Calculated properties

transition-state theory on optB88-vdW//r²SCAN+rVV10 gives the reaction TaCl5 → TaCl4* + Cl* at a full inhibitor layer of aniline (bound by aniline → C6H6N* + ½ H2; 5.4 per nm²), less one molecule per cell, on bare Cu(111) slab (1.48 nm² surface unit cell, gas-phase pressure of 10 Pa) (remark: not checked against measurements; from a constrained structure, not a true saddle; the top may be a constrained point on the way into the layer; with estimated vibrations) a log10 of the rate constant of the reaction from the adsorbed state in s⁻¹ (400 °C) of -4.9.

transition-state theory on rev-vdW-DF2//r²SCAN+rVV10 predicts that the reaction Mo(MeCp)(CO)2(NO) → Mo(MeCp)(CO)(NO)* + CO* (Mo(MeCp)(CO)2(NO) = dicarbonyl(methylcyclopentadienyl)(nitrosyl)molybdenum) at a full inhibitor layer of acetic acid (bound by AcOH → C2H3O2* + ½ H2; 7.4 per nm²), less one molecule per cell, on bare W(110) (1.48 nm² cell, gas at 10 Pa) (remark: not checked against measurements; from a constrained structure, not a true saddle; other bonds change too; the inhibitors move aside, over an unknown barrier; the top may be a constrained point on the way into the layer; with estimated vibrations) has a log10 of the rate constant of the reaction from the adsorbed state in s⁻¹ (250 °C) of -18.6.

transition-state theory on HSE06-D3(BJ)//r²SCAN+rVV10 gives the reaction [C4H9S]* + HfCl4 → Cl* + [C4H9S]HfCl3 at a full inhibitor layer of butanethiol (bound by BuSH + OH* → C4H9S* + H2O; 5.2 per nm²), less one molecule per cell, on a-InGaZnO4 (6.9 OH/nm²) (1.16 nm² surface unit cell, gas-phase pressure of 10 Pa) (remark: not checked against measurements; from a constrained structure, not a true saddle; one patch of a glass that a learned potential made; the products lie above the transition state; the slab has a lower form; the top may be a constrained point on the way into the layer; with estimated vibrations) a log10 of the rate constant of the reaction from the adsorbed state in s⁻¹ (250 °C) of 5.8.

transition-state theory on optB88-vdW//r²SCAN+rVV10 gives the reaction [C2F3O2]* + Ru(EtCp)2 → EtCp* + [C2F3O2]Ru(EtCp) (Ru(EtCp)2 = bis(ethylcyclopentadienyl)ruthenium) at a full inhibitor layer of CF3COOH (bound by CF3COOH + OH* → C2O2F3* + H2O; 3.4 per nm²), less one molecule per cell, on a-SiO2 (4.1 OH/nm²) (1.45 nm² surface unit cell, gas-phase pressure of 10 Pa) (remark: not checked against measurements; a higher saddle may lie on the way; from a constrained structure, not a true saddle; one patch of a glass that a learned potential made; the slab has a lower form; with estimated vibrations) a log10 of the rate constant of the reaction from the adsorbed state in s⁻¹ (250 °C) of -12.8.

transition-state theory on optB88-vdW//r²SCAN+rVV10 gives the reaction Ta(NMe2)5 → Ta(NMe2)4* + NMe2* (Ta(NMe2)5 = pentakis(dimethylamido)tantalum) at a full inhibitor layer of butanethiol (bound by BuSH → C4H9S* + ½ H2; 5.7 per nm²), less one molecule per cell, on bare Ru(0001) (1.57 nm² cell, gas at 10 Pa) (remark: not checked against measurements; from a constrained structure, not a true saddle; with estimated vibrations) a log10 of the rate constant of the reaction from the adsorbed state in s⁻¹ (250 °C) of -50.5.

transition-state theory on HSE06-D3(BJ)//r²SCAN+rVV10 gives the reaction O-H* + HfCp(NMe2)3 → O-Hf(C5H5)(NMe2)2* + HNMe2 (HfCp(NMe2)3 = (cyclopentadienyl)tris(dimethylamido)hafnium) at a full inhibitor layer of trimethoxy(propyl)silane (bound by Si(nPr)(OMe)3 + H* → SiC5H13O2* + CH4O; 2.5 per nm²) on a-HfO2 (6.7 OH/nm²) (1.19 nm² surface unit cell, gas-phase pressure of 10 Pa) (remark: not checked against measurements; from a constrained structure, not a true saddle; one patch of a glass that a learned potential made; with estimated vibrations) a log10 of the rate constant of the reaction from the adsorbed state in s⁻¹ (250 °C) of -32.9.

transition-state theory on rev-vdW-DF2//r²SCAN+rVV10 gives the reaction O-[C3H9Si]* + AlMe2(OiPr) → O-AlMe(OiPr)* + [C3H9Si]Me (AlMe2(OiPr) = isopropoxodimethylaluminium) at a full inhibitor layer of (dimethylamino)trimethylsilane (bound by SiMe3(NMe2) + H* → SiC3H9* + C2H7N; 2.7 per nm²) on a-Al2O3 (7.2 OH/nm²) (1.11 nm² surface unit cell, gas-phase pressure of 10 Pa) (remark: not checked against measurements; one patch of a glass that a learned potential made; the slab has a lower form; with estimated vibrations) a log10 of the rate constant of the reaction from the adsorbed state in s⁻¹ (250 °C) of -1.4.

transition-state theory on optB88-vdW//r²SCAN+rVV10 gives the reaction TiCl4 → TiCl3* + Cl* on a-TiO2 (4.1 OH/nm²) (1.46 nm² surface unit cell, gas-phase pressure of 10 Pa) (remark: r2SCAN+rVV10 missed its lab check on sticking probabilities; one patch of a glass that a learned potential made; the adsorbed molecule has a nearly broken bond; with estimated vibrations) a log10 of the rate constant of the reaction from the adsorbed state in s⁻¹ (250 °C) of 8.7.

transition-state theory on rev-vdW-DF2//r²SCAN+rVV10 gives the reaction O-H* + Ru(EtCp)(NC4H4) → O-Ru(NC4H4)* + EtCpH (Ru(EtCp)(NC4H4) = (ethylcyclopentadienyl)(pyrrolyl)ruthenium) on a-Ta2O5 (4.7 OH/nm²) (1.27 nm² surface unit cell, gas-phase pressure of 10 Pa) (remark: this method missed its lab check on sticking probabilities; one patch of a glass that a learned potential made; the slab has a lower form; with estimated vibrations) a log10 of the rate constant of the reaction from the adsorbed state in s⁻¹ (250 °C) of -7.7.

transition-state theory on HSE06-D3(BJ)//r²SCAN+rVV10 predicts that the reaction HfCl4 → HfCl3* + Cl* at a full inhibitor layer of butanethiol (bound by BuSH + OH* → C4H9S* + H2O; 5.7 per nm²), less one molecule per cell, on wurtzite-structure (B4) CoO(0001) with 5.7 bridging OH per nm², standing in for the native oxide of cobalt (1.40 nm² surface unit cell, gas-phase pressure of 10 Pa) (remark: not checked against measurements; from a constrained structure, not a true saddle; the top may be a constrained point on the way into the layer; with estimated vibrations) has a log10 of the rate constant of the reaction from the adsorbed state in s⁻¹ (250 °C) of -3.5.

transition-state theory on HSE06-D3(BJ)//r²SCAN+rVV10 gives the reaction Ge-H* + SiH2Cl2 → Ge-SiH2Cl* + HCl on hydrogen-passivated Si0.5Ge0.5(100)-(2×1) surface with a single H on every dimer atom (1.22 nm² surface unit cell, gas-phase pressure of 10 Pa) (remark: r2SCAN+rVV10 missed its lab check on sticking probabilities; one random arrangement of the alloy; with estimated vibrations) a log10 of the rate constant of the reaction from the adsorbed state in s⁻¹ (250 °C) of -3.7.

transition-state theory on HSE06-D3(BJ)//r²SCAN+rVV10 gives the reaction Mo(cht)(CO)2* + H2 → Mo(cht)(CO)(H2)* + CO on noncrystalline Si3N4 having NH2 at 4.3 per nm² and NH at 4.3 per nm², plus the surface species produced by Mo(cht)(CO)3 → Mo(cht)(CO)2* + CO (1.16 nm² surface unit cell, gas-phase pressure of 10 Pa) (remark: not checked against measurements; its edge-sharing tetrahedra may be unusually reactive; one patch of a glass that a learned potential made; the slab has a lower form; with estimated vibrations) a log10 of the rate constant of the reaction from the adsorbed state in s⁻¹ (250 °C) of -7.9.

transition-state theory on rev-vdW-DF2//r²SCAN+rVV10 predicts that the reaction [C2H3O2]* + Hf(NMe2)4 → NMe2* + [C2H3O2]Hf(NMe2)3* (Hf(NMe2)4 = tetrakis(dimethylamido)hafnium) at a full inhibitor layer of acetic acid (bound by AcOH → C2H3O2* + ½ H2; 6.8 per nm²) on bare Co(0001) slab (1.47 nm² surface unit cell, gas-phase pressure of 10 Pa) (remark: not checked against measurements; from a constrained structure, not a true saddle; with estimated vibrations) has a log10 of the rate constant of the reaction from the adsorbed state in s⁻¹ (250 °C) of -21.9.

transition-state theory on optB88-vdW//r²SCAN+rVV10 gives the reaction [C5H4N]* + Ru(tmm)(CO)3 → [C5H4N]Ru(tmm)(CO)2* + CO (Ru(tmm)(CO)3 = tricarbonyl(trimethylenemethane)ruthenium) at a full inhibitor layer of pyridine (bound by pyridine → C5H4N* + ½ H2; 4.5 per nm²), less one molecule per cell, on clean (100) surface of TiN (1.78 nm² surface unit cell, gas-phase pressure of 10 Pa) (remark: not checked against measurements; from a constrained structure, not a true saddle; with estimated vibrations) a log10 of the rate constant of the reaction from the adsorbed state in s⁻¹ (250 °C) of -33.8.

transition-state theory on rev-vdW-DF2//r²SCAN+rVV10 predicts that the reaction O-H* + Ru(tmm)(CO)3 → O-Ru(CO)3(tmm·H)* (Ru(tmm)(CO)3 = tricarbonyl(trimethylenemethane)ruthenium) at a full inhibitor layer of butanethiol (bound by BuSH + OH* → C4H9S* + H2O; 3.0 per nm²) on hydroxylated m-ZrO2(-111) slab carrying 4.5 bridging OH per nm² (1.33 nm² surface unit cell, gas-phase pressure of 10 Pa) (remark: not checked against measurements; with estimated vibrations) has a log10 of the rate constant of the reaction from the adsorbed state in s⁻¹ (250 °C) of 0.8.

transition-state theory on rev-vdW-DF2//r²SCAN+rVV10 gives the reaction MoOCl4 → MoOCl3* + Cl* at a full inhibitor layer of butanal (bound by butanal → C4H7O* + ½ H2; 5.9 per nm²), less one molecule per cell, on bare Mo(110) slab (1.54 nm² surface unit cell, gas-phase pressure of 10 Pa) (remark: not checked against measurements; from a constrained structure, not a true saddle; the adsorbed precursor is ionized, so this holds only at about one per cell; the rate leaves out the wait in a deeper state, so may be far too fast; the top may be a constrained point on the way into the layer; with estimated vibrations) a log10 of the rate constant of the reaction from the adsorbed state in s⁻¹ (400 °C) of 6.3.

transition-state theory on HSE06-D3(BJ)//r²SCAN+rVV10 gives the reaction BuPO3H2 → O2P(OH)Bu* + H* (by O-H scission, opening one of the surface's Si-Si bonds; BuPO3H2 = butylphosphonic acid) on 2×1-reconstructed Si(100) with both atoms of each dimer terminated by one H apiece (1.18 nm² surface unit cell, gas-phase pressure of 10 Pa) (remark: r2SCAN+rVV10 missed its lab check on sticking probabilities; a lower path may exist; with estimated vibrations) a log10 of the rate constant of the reaction from the adsorbed state in s⁻¹ (250 °C) of 2.0.

transition-state theory on HSE06-D3(BJ)//r²SCAN+rVV10 gives the reaction N-H* + MoOCl4 → N-MoOCl3* + HCl on amorphous Si2N2O substrate exposing 1.7 NH2, 3.4 OH and 3.4 NH sites per square nanometer (1.18 nm² surface unit cell, gas-phase pressure of 10 Pa) (remark: r2SCAN+rVV10 missed its lab check on sticking probabilities; a lower path may exist; its edge-sharing tetrahedra may be unusually reactive; one patch of a glass that a learned potential made; other bonds change too; the slab has a lower form; with estimated vibrations) a log10 of the rate constant of the reaction from the adsorbed state in s⁻¹ (250 °C) of 2.8.

transition-state theory on rev-vdW-DF2//r²SCAN+rVV10 predicts that the reaction Hacac → C5H7O2* + H* (by C-H scission, with further changes of bonds; Hacac = acetylacetone (enol)) on bare Pt(111) slab (1.07 nm² surface unit cell, gas-phase pressure of 10 Pa) (remark: this method missed its lab check on sticking probabilities; its electronic state is in doubt; with estimated vibrations) has a log10 of the rate constant of the reaction from the adsorbed state in s⁻¹ (250 °C) of 7.2.